Calculated properties

## perovskite SrTiO3 with 7 Ca for Sr in 8 formula units, one quasi-random cell, stress-free, space group Pm, pseudocubic axes a ≤ b ≤ c
DFT (LDA) results
remark: not checked against measurements; the perovskite cell's tilts and polarity may come from its cation order
largest deviation of α, β or γ from 90°: 0.9 °

## short-circuited Ru(0001)/ZrO2(111)/Ru(0001) capacitor with a polar Pca2_1 film, 6 cation planes thick, hcp Ru strained to fit the film, abrupt single-domain model, polarization counted from cubic fluorite, with 1/2 F added for each outermost cation at its top interface, polarized away from the top interface
PBEsol with a finer k-mesh on r²SCAN+rVV10 geometries results
remark: the same calculation in HSE06 missed its lab check
n-type SBH (polarization away from the interface): 1.45 eV
electron injection barrier at the electrode to which the polarization points: 1.62 eV
hole barrier height for polarization directed away from the interface: 2.40 eV
φBp at the interface where P points from the film into the electrode: 2.23 eV

## HfAl2O5 glass, reaction Al-O + HCl → Al-Cl + H-O of one molecule with one Al-O bond, for one representative 1.85 Å Al–O bond, attacked Al coordinated by 4 O, leaving O by 3 Al, at 119° and 121° to the breaking bond
PBE0-D3(BJ) on r²SCAN+rVV10 geometries results
remark: the same calculation in r2SCAN+rVV10 missed its lab check on reaction energies; a learned potential made the glass; other bonds change too; the search is unsure in glasses with a metal; the molecule falls apart with no barrier; includes a lasting rearrangement of the glass
ΔrE relative to the infinitely separated molecule and glass, negative if exoergic: 1.42 eV

## gallium(III) nitride, Li_Ga-Mg_Ga pair, charge -1, spin 1, about Cs symmetry, nucleus: Mg with 4 N at 2.02 to 2.05 Å, part of the defect, 2.04 Å from the atom with the most spin
PBEsol on HSE06 geometries results
remark: the isotropic part lacks core polarization
²⁵Mg Fermi contact term a_iso: 1.69 MHz
axial component b of the ²⁵Mg hyperfine tensor (A∥ = A_iso + 2b): -0.31 MHz

## the reaction Ni(tmeda)Cl2* + AlH(CH3)2* → Ni(tmeda)Cl* + AlH(CH3)2Cl* on Al-terminated Ni2Al3(10-11), tmeda: tetramethylethylenediamine
optB88-vdW//rev-vdW-DF2 results
remark: the same calculation in rev-vdW-DF2 missed its lab check; a lower path, on which other bonds change too, may exist; a much lower path may exist
transition-state energy relative to the separately adsorbed reactants: 1.31 eV

## amorphous multicomponent oxide with In, Ga and Zn cations in a mole ratio of 2:3:1, In atom (neighbours O at 2.07, 2.09, 2.14, 2.15 and 2.46 Å; nearest metal In at 3.27 Å; 4.1 Å from the defect) at an O vacancy with one H 3.0 Å away (charge 0; as H on metal; the missing O was bonded to 2 Ga and 1 Zn; the metals nearest to the vacant site are Zn at 2.1 Å, In at 2.1 Å, In at 2.5 Å, Ga at 3.2 Å and Ga at 3.6 Å)
LAK on r²SCAN geometries results
remark: not checked against measurements; a learned potential made the glass; the isotropic part lacks core polarization; this form is never the stable one in HSE06
A_iso(¹¹⁵In): 69.8 MHz
principal value of A(¹¹⁵In) with the smallest magnitude: 69.3 MHz
principal ¹¹⁵In hyperfine coupling constant of intermediate magnitude: 69.5 MHz
¹¹⁵In hyperfine interaction along the principal axis of strongest coupling: 70.7 MHz

## zinc telluride, As_Zn defect, charge state +1, free-carrier scattering neglected, defect concentration 1 × 10²⁰ cm⁻³
r²SCAN + T-matrix and Boltzmann transport results
remark: this method missed its lab check on dopants that give free carriers; the defect's scattering is probably a little low
LTC at 300 K with the defect modelled solely by changes in interatomic force constants: 8.86 W/mK

## Cu substituting for Si at the coincidence interface of tetragonal MoSi2(110) with N-terminated TiN(111), A = 0.71 nm² per solute, coincidence lattice of 4:9 surface meshes, azimuthal rotation 0.1°, TiN strained by 0.9% and 0.6%
RPBE results
remark: the same calculation in r2SCAN missed its lab check; an idealized interface, with no sites tried inside the TiN; the fracture surfaces are metastable
ΔW_sep per solute atom (Rice-Wang), solute on the MoSi2 fracture surface, negative for embrittlement: -0.53 eV

## bare cubic TaN(100), distorted, surface Ta atom (bonded to 5 N, and to N of the adsorbate; 0.6 Å below the adsorbate-free surface's top heavy atom) beside intact adsorbed HNMe2, coverage 0.65 per nm²
RPBE ΔSCF on r²SCAN+rVV10 geometries results
remark: its lab check passed, but had no case like this; the thin slab distorts; the surface is metastable, as it has a lower form; the slab is probably too thin, so it may be 0.4 eV off
EB(Ta 4f7/2) − EB(substrate Ta 4f7/2): -0.14 eV

## interstitial C defect in the near-interface region of an Al2O3/4H-SiC(0001) stack, interface 1, 4H-SiC (0001) (Si face)/amorphous Al2O3, d = 1.1 Å into the Al2O3, in the +2 charge state bonded to 1 Al + 2 O, in the -2 charge state to 3 Al + 1 O
DFT-r2SCAN results
remark: one site in one model; a metastable level in HSE06; includes a wider rearrangement of the stack; the defect moves or rebonds away from this site; not converged with the cell's size; its depth differs with its charge; the same calculation in HSE06 missed its lab check
trap energy ET − EV for the -1/-2 transition, with EV of 4H-SiC: 1.55 eV

## zinc-blende GaP in F-43m, Cd on Ga's site next to S on P's site, charge 0
DFT-r2SCAN results
average Bader charge of 3 Ga atoms 3.0 Å from the defect center: 0.87 e
average Bader charge of 3 P atoms 3.1 Å from the defect center: -0.80 e
average Bader charge of 2 P atoms 4.0 Å from the defect center: -0.80 e
average Bader charge of 3 P atoms 4.8 Å from the defect center: -0.80 e
average Bader charge of 3 Ga atoms 4.9 Å from the defect center: 0.80 e

## β-Si3N4(0001) terminated with 6.0 NH2 and 6.0 NH groups per nm², reaction Al-N-H* + SiH2I2 → Al-N-SiH2I* + HI (next cycle's ligand exchange; following N-H* + AlMe3 → N-AlMe2* + CH4 and then N-AlMe2* + NH3 → N-AlMe(NH2)* + CH4 and then N-AlMe(NH2)* + NH3 → N-Al(NH2)2* + CH4; the grafted Al is bonded to one N and two NH2 of the surface), cell area 1.50 nm²
r²SCAN+rVV10 results
remark: this method missed its lab check on barriers; a barrierless path may exist; a higher saddle may lie on the way; the saddle covers only a later part of the step; the saddle covers only part of the step
reverse activation energy relative to the adsorbed products: 0.54 eV

## GeO2 glass, one HF molecule, at one cell's bottleneck, in a ring of 9 Ge and 9 O atoms, centred 2.08 Å from the nearest atom of the undisturbed glass, closest contact H to O 2.19 Å
transition-state theory on r²SCAN+rVV10 results
remark: not checked against measurements; a learned potential made the glass; uncertain by an order of magnitude or more; a real film may be far more permeable
common logarithm of that cell's permeation coefficient in mol/(m s Pa) for a dilute gas at 200 °C: -12.3
common logarithm of that cell's permeation coefficient in mol/(m s Pa) for a dilute gas at 400 °C: -12.8

## trinickel silicide in Pm-3m, I bound to the Si vacancy, vacancy creation plus I insertion beside 12 Ni, HI dissociating to supply I and give off H2, removed Si at the pure element's chemical potential
r²SCAN+rVV10 on rescaled r²SCAN geometries results
remark: not checked against measurements
energy of solution ΔE_sol (ZPE not included): 4.51 eV
dissolution energy with r2SCAN zero-point correction: 4.54 eV

## gas-phase formation of VHCl3 and SiHCl3 from VCl4 and SiH2Cl2 via ligand exchange
CCSD(T)//ωB97X-D3(BJ) results
remark: not checked against measurements; its basis overbinds saddles with such heavy atoms, so the barrier is probably too low
ΔH‡(298 K) relative to separated reactants on the doublet surface: 97.1 kJ/mol

## surface reaction Ir(CH2CHCH2)3_ads → Ir(CH2CHCH2)2(CH2CHCH)_ads + H_ads on Ir(211) with 7.7 × 10¹⁴ cm⁻² of preadsorbed CO, supercell area of 1.82 nm²
harmonic transition-state theory on r²SCAN+rVV10//rev-vdW-DF2 results
remark: the same calculation in rev-vdW-DF2 missed its lab check on clean surfaces' barriers; may be too fast, as any rise to the separated fragments isn't counted
log10 k_fwd (s⁻¹) at 200 °C: 6.3
log10 k_fwd (s⁻¹) at 300 °C: 7.4
log10 k_fwd (s⁻¹) at 400 °C: 8.2

## monoclinic ZrO2 in P21/c, Ta on Zr's site next to Y on Zr's site, charge -1, spin 1/2, about C1 symmetry, nucleus: O with 1 Ta at 2.03 Å and 2 Zr at 2.09 to 2.15 Å, 2.03 Å from the atom with the most spin
PBEsol on HSE06 geometries results
¹⁷O Fermi contact term: 3.48 MHz
anisotropic part b of the ¹⁷O hyperfine interaction (A∥ = a_iso + 2b): -2.00 MHz
¹⁷O quadrupole coupling constant: -1.51 MHz
spin density integrated over the atom's Voronoi cell: 0.028 electrons

## fluorinated monoclinic HfO2(-111), with 18.3 F per nm², Al atom (in CH3Al; bonded to C, and to 3 F of the surface) of reacted AlHMe2 (split into CH3Al (on F) and CH4 (with no bond to the surface)), coverage 0.76 per nm²
r²SCAN on r²SCAN+rVV10 geometries results
remark: the surface is metastable, as it has a lower form; other products may be lower
Al Bader charge (ground state): 2.43 e
Al Bader charge (core-hole state, incl. hole charge): 2.78 e
adsorbate Bader electron gain in the core-hole state (overstates charge transfer): 0.26

## the aqueous cleavage of the Si-Si bond of Si(SiH3)2F-SiH3 (a cluster model of silicon) by OH⁻ with N(CH3)4⁺, 3 further explicit waters, etchant at 1 mol/L, its parts already together, associative path
PBE0-D3(BJ)/SMD//B3LYP-D4 results
remark: this method missed its lab check
activation free energy at 25 °C (largest rise from the reactants or any earlier minimum): 25.7 kJ/mol
per-bond log10 TST rate (rate in s⁻¹) for 1 M preassociated etchant at T = 25 °C: 8.3

## P-3m1 HfS2 doped with 6.2×10^20 cm^-3 Nb on Hf sites (4.17% substitution), bulk layered crystal, periodic array of neutral dopants, at the undoped r2SCAN+rVV10 lattice, site symmetry 2/m, no spin-orbit coupling
r²SCAN on r²SCAN+rVV10 geometries results
remark: not checked against measurements; another form is close in energy, and other methods may prefer it
calculated average energy of the lowest in-gap majority-spin Nb d state, referenced to the valence band maximum: 0.77 eV
calculated bottom of the lowest majority-spin Nb d level in the gap (above the valence band edge): 0.71 eV
calculated upper edge of the lowest majority-spin Nb d impurity band in the gap above the valence band edge: 0.81 eV
occupation of the lowest Nb d gap level in the majority-spin channel: 100 %
share on Nb of the lowest majority-spin Nb d level in the gap: 59 %

## V-doped rutile TiO2 (4 V on Ti sites and 1 Ti vacancy per 12 formula units), energetically most favorable arrangement found, no external stress, P1 space group, axes of the rutile parent cell with a ≤ b, single-domain fixed-cell response at 0 K
DFT-PBEsol results
remark: the same calculation in r2SCAN+rVV10 missed its lab check; the cell is polar, so this may be a frozen ferroelectric's response; undoped rutile TiO2 comes out much too soft
orientationally averaged static dielectric constant: 107
εa(0): 83.2
static relative permittivity along the b axis: 97.7
total (ionic + electronic) dielectric constant in the c direction: 140

## hexagonal lanthana, O_i-O_i pair, charge -1, spin 1/2, about C1 symmetry, nucleus: O with 1 O at 1.44 Å and 4 La at 2.47 to 3.11 Å, part of the defect, 4.31 Å from the atom with the most spin
r²SCAN on HSE06 geometries results
remark: this charge is never the stable one; in a test radical the isotropic part was over 25% off the all-electron value
¹⁷O Fermi contact term: -0.57 MHz
anisotropic part b of the ¹⁷O hyperfine interaction (A∥ = a_iso + 2b): 0.28 MHz

## pristine Cu2O (111) facet, C atom (in CH3Al; bonded to 3 H and Al) of reacted AlMe3 (split into CH3Al (on O), CH3 (on O) and CH3CuO (with CuO from the slab, with no bond to the surface)), adsorbate coverage of 0.81 per nm²
r²SCAN+rVV10 results
remark: another termination may be more stable; the surface is metastable, as it has a lower form; includes a rearrangement of the slab; other products may be lower
bonded C–H distance: 1.09 angstrom
bonded C–Al distance: 1.94 angstrom
height relative to the topmost heavy atom of the surface before adsorption: 2.7 angstrom

## Ga2O3 glass, one Ar atom, at the minimum-energy site of one simulation cell, centre 1.49 Å from the closest atom of the guest-free glass, closest contact Ar···O = 2.67 Å
r²SCAN on r²SCAN+rVV10 geometries results
remark: not checked against measurements; a learned potential made the glass; bonds of the glass change
solution energy E_sol (gas-phase reference, negative = bound): 1.77 eV

## a 3-atom Re cluster on bare C54-TiSi2(001), lowest form found, unreacted with the surface
DFT-PBEsol results
remark: the same calculation in r2SCAN+rVV10 missed its lab check; rests on an intact structure that is metastable against reacting with the surface; the flat form may be barely stable, or a saddle; the thin slab distorts; the surface is metastable, as it has a lower form
E_form per atom (vs. bulk metal): 1.85 eV
average binding energy per atom of the supported cluster, free-atom reference (positive = bound): 6.94 eV

## indium gallium zinc oxide in R3m, Fe_In defect, ordered model, q = +1, spin moment 4 μB
DFT-r2SCAN results
d_Fe–O (2 nearest O): 1.92 angstrom
Fe–O bond-stretching force constant (2 nearest O neighbours): 4.7 eV/Å²
iron–oxygen separation for the 3rd to 4th closest neighbouring oxygen atoms: 1.95 angstrom
Fe–O stretching force constant for the 3rd to 4th nearest O atoms: 3.4 eV/Å²
distance between Fe and its 5th closest O neighbour: 2.10 angstrom
spring constant along the line from iron to the 5th closest oxygen atom: 0.6 eV/Å²

## Si/h-BN (one atom on a free-standing monolayer with a single B vacancy), transition-state structure for through-plane transport
r²SCAN+rVV10 results
total magnetic moment: 1 Bohr magnetons

## Al3O3N glass, one N2 molecule, at the minimum-energy site of one simulation cell, centre 2.08 Å from the closest atom of the guest-free glass, closest contact N···O = 2.34 Å
rev-vdW-DF2 on r²SCAN+rVV10 geometries results
remark: not checked against measurements; a learned potential made the glass; for the intact gas, which may also react with the glass
solution energy E_sol (gas-phase reference, negative = bound): 1.85 eV

## H at an interstitial site in amorphous In-Ga-Zn oxide (In:Ga:Zn = 1:3:6 at. ratio), sample #8, 154 atoms
r²SCAN + transition-state theory results
remark: a learned potential made the glass; the activation energy is too high, to judge by measurements
log10 D0 (cm²/s), q = +1, 100–400 °C: -0.9

## bare Cu(111), C atom (bonded to H and 2 C; one of 2 alike) of intact adsorbed InCp, coverage 1.14 per nm²
RPBE ΔSCF on r²SCAN+rVV10 geometries results
remark: not checked against measurements
core-level C 1s binding-energy shift (relative to C bonded to H, 2 C and In in gaseous InCp, after adding the adsorbate-free surface's work function): -0.82 eV

## near-interface O vacancy complexed with 2 F atoms at a-Al2O3/β-Ga2O3(-201), at a depth of 0.7 Å in amorphous Al2O3 from interface 2
DFT-HSE06 results
remark: one site in one model; this method missed its lab check
A_iso(17O) of the atom with the highest spin population, q = +1: -55.4 MHz

## magnesia, F_O-Sc_Mg pair, charge +1, spin 1/2, about C2v symmetry, nucleus: O with 5 Mg at 2.04 to 2.12 Å and 1 Sc at 2.16 Å, 2.16 Å from the atom with the most spin
DFT-HSE06 results
¹⁷O Fermi contact term: 1.27 MHz
anisotropic part b of the ¹⁷O hyperfine interaction (A∥ = a_iso + 2b): -4.53 MHz
¹⁷O quadrupole coupling constant: -0.71 MHz
quadrupole asymmetry parameter: 0.08
spin density integrated over the atom's Voronoi cell: 0.039 electrons
p-projected spin magnetization within the atom's PAW sphere: 0.011 electrons